First-principles data

r2SCAN on HSE06 geometries run on wurtzite gallium nitride in P63mc, titanium dopant on a gallium site, q = 0, S = 1/2, approximate Cs symmetry finished: total net spin on gallium atoms = 0.07 electrons, total net spin on nitrogen atoms = 0.07 electrons, total net spin on titanium atoms = 0.85 electrons